Within RPBE + dilute-defect thermodynamics, an Al-on-Sc antisite (Al_{Sc}) in Al2Sc [No. 227] (remark: not checked against measurements) is found to have an effective defect formation energy E_f,eff from the local Arrhenius slope of concentration at 300 °C, stoichiometric compound of 1.38 eV, an effective formation energy at 300 °C with 0.2 at.% excess Al of 0.00 eV and an effective formation energy at 300 °C with 0.2 at.% excess Sc of 2.75 eV. Within RPBE + dilute-defect thermodynamics, Sc on Al's site paired with interstitial Al in Al3Sc [Pm-3m] (lowest such form found) (remark: not checked against measurements) is found to have an effective defect formation energy E_f,eff from the local Arrhenius slope of concentration at 300 °C, stoichiometric compound of 3.82 eV, an effective formation energy at 300 °C with 0.2 at.% excess Al of 4.92 eV and an effective formation energy at 300 °C with 0.2 at.% excess Sc of 2.68 eV. Within PBEsol + dilute-defect thermodynamics, Al on Pd's site paired with interstitial Pd in PdAl [P213] (lowest such form found) (remark: not checked against measurements) is found to have an effective defect formation energy E_f,eff from the local Arrhenius slope of concentration at 300 °C, stoichiometric compound of 3.84 eV, an effective formation energy at 300 °C with 0.2 at.% excess Al of 3.05 eV and an effective formation energy at 300 °C with 0.2 at.% excess Pd of 4.64 eV. Within r2SCAN + dilute-defect thermodynamics, a Si-site vacancy (V_{Si}) in pentatungsten trisilicide (W5Si3) [No. 140] (site of multiplicity 8 and site symmetry m.2m) (remark: this method missed its lab check on diffusion in compounds) is found to have an effective defect formation energy E_f,eff from the local Arrhenius slope of concentration at 300 °C, stoichiometric compound of 1.51 eV, an effective formation energy at 300 °C with 0.2 at.% excess Si of 2.34 eV and an effective formation energy at 300 °C with 0.2 at.% excess W of 1.20 eV. Within r2SCAN + dilute-defect thermodynamics, Ti on Si's site in TiSi [Pnma] (remark: not checked against measurements; uses lower magnetic states in which it wasn't relaxed) is found to have an effective defect formation energy E_f,eff from the local Arrhenius slope of concentration at 300 °C, stoichiometric compound of 3.37 eV, an effective formation energy at 300 °C with 0.2 at.% excess Si of 7.07 eV and an effective formation energy at 300 °C with 0.2 at.% excess Ti of 0.00 eV. A native Re interstitial (Re_{i}) in Al6Re [No. 63] (Re-Al dumbbell on Al site, lowest-energy form found) was studied in r2SCAN + dilute-defect thermodynamics (remark: not checked against measurements), where its effective defect formation energy E_f,eff from the local Arrhenius slope of concentration at 300 °C, stoichiometric compound equals 2.83 eV, its effective formation energy at 300 °C with 0.2 at.% excess Al equals 3.90 eV and its effective formation energy at 300 °C with 0.2 at.% excess Re equals 1.17 eV. A Zr-site vacancy (V_{Zr}) in Zr4Al3 [No. 191] (site symmetry 6mm, multiplicity 2) was studied in PBEsol + dilute-defect thermodynamics (remark: the same calculation in r2SCAN missed its lab check on diffusion in compounds), where its effective defect formation energy E_f,eff from the local Arrhenius slope of concentration at 300 °C, stoichiometric compound equals 2.25 eV, its effective formation energy at 300 °C with 0.2 at.% excess Al equals 1.65 eV and its effective formation energy at 300 °C with 0.2 at.% excess Zr equals 2.86 eV. La on Al's site in Al2La [Fd-3m] was studied in PBEsol + dilute-defect thermodynamics (remark: not checked against measurements), where its effective defect formation energy E_f,eff from the local Arrhenius slope of concentration at 300 °C, stoichiometric compound equals 1.95 eV, its effective formation energy at 300 °C with 0.2 at.% excess Al equals 3.43 eV and its effective formation energy at 300 °C with 0.2 at.% excess La equals 0.00 eV. Within PBEsol + dilute-defect thermodynamics, Al vacancy in Al3Zr [I4/mmm] (site of multiplicity 4 and symmetry -4m2, D023 structure) (remark: the same calculation in r2SCAN missed its lab check on diffusion in compounds) is found to have an effective defect formation energy E_f,eff from the local Arrhenius slope of concentration at 300 °C, stoichiometric compound of 2.09 eV, an effective formation energy at 300 °C with 0.2 at.% excess Al of 2.57 eV and an effective formation energy at 300 °C with 0.2 at.% excess Zr of 1.70 eV. Within r2SCAN + dilute-defect thermodynamics, Al on Cu's site in CuAl2 [I4/mcm] (remark: not checked against measurements) is found to have an effective defect formation energy E_f,eff from the local Arrhenius slope of concentration at 300 °C, stoichiometric compound of 0.68 eV, an effective formation energy at 300 °C with 0.2 at.% excess Al of 0.00 eV and an effective formation energy at 300 °C with 0.2 at.% excess Cu of 1.36 eV. Within r2SCAN + dilute-defect thermodynamics, a Ti-site vacancy (V_{Ti}) in titanium trialuminide (Al3Ti) [No. 139] (Al3Ti-type structure) (remark: this method missed its lab check on diffusion in compounds; uses lower magnetic states in which it wasn't relaxed) is found to have an effective defect formation energy E_f,eff from the local Arrhenius slope of concentration at 300 °C, stoichiometric compound of 1.49 eV, an effective formation energy at 300 °C with 0.2 at.% excess Al of 0.48 eV and an effective formation energy at 300 °C with 0.2 at.% excess Ti of 2.49 eV.